[r2SCAN+rVV10] HfH2P2O6 in P21/c: volume = 14.7 Å³ per atom
[DFT-r2SCAN] Cs5GdO4 in Cmc21: volume = 29.6 Å³ per atom
[DFT-r2SCAN] Al6LaSr in Amm2: volume = 23.2 Å³ per atom
[DFT-r2SCAN] Pt2B in Pnnm: volume = 13.1 Å³ per atom
[DFT-r2SCAN] BiCaO2Br in I4mm: volume = 19.8 Å³ per atom
[r2SCAN+rVV10] ordered SrBr1.5Cl0.5 in Pn-3m: volume = 31.9 Å³ per atom
[r2SCAN+rVV10] PbCaCl6 in R-3: volume = 26.7 Å³ per atom
[DFT-HSE06] NaYNH in P4/mmm: volume = 13.9 Å³ per atom